Within HSE06 + spin-orbit coupling, free carriers (electrons) in monoclinic BiSnBS₄ (P2₁) is found to have a thermoelectric power (TEP) at 300 K with doping of 1e+18 per cubic centimetre of -653 μV/K, a thermoelectric power (TEP) at 300 K with doping of 1e+19 per cubic centimetre of -455 μV/K, a thermoelectric power (TEP) at 300 K with doping of 1e+20 per cubic centimetre of -261 μV/K and a thermoelectric power (TEP) at 300 K with doping of 1e+21 per cubic centimetre of -93 μV/K.

Free carriers (electrons) in tetragonal In₄GeS₃ (I4/mmm) was studied in HSE06 + spin-orbit coupling, where its thermoelectric power (TEP) at 300 K with doping of 1e+18 per cubic centimetre equals -2 μV/K, its thermoelectric power (TEP) at 300 K with doping of 1e+19 per cubic centimetre equals -2 μV/K, its thermoelectric power (TEP) at 300 K with doping of 1e+20 per cubic centimetre equals -2 μV/K and its thermoelectric power (TEP) at 300 K with doping of 1e+21 per cubic centimetre equals -1 μV/K.